Simulation summary

| Compound | Space group | Case | Method | Result |
|---|---|---|---|---|
| CH₃Cl | Cmc2₁ | P = 1.5 GPa | PET-OMAD-S+D3(BJ) (machine-learned potential) | volume 10 Å³ per atom |
| CdPb₄S₂Se₃ | R-3m | - | MS-PBEl | mean electron effective mass 0.15 electron masses |